Simulation summary

| Compound | Space group | Method | Refractive index at long wavelengths | Electronic permittivity | Refractive index at 589 nm | Birefringence at long wavelengths | Birefringence at 589 nm | Onset of direct absorption at 1 per μm [eV] |
|---|---|---|---|---|---|---|---|---|
| HgZnTe2 | R3m | r2SCAN shifted to the HSE06 gap+SOC | 3.18 | 10.1 | 3.50 | 0.040 | 0.145 | 0.59 |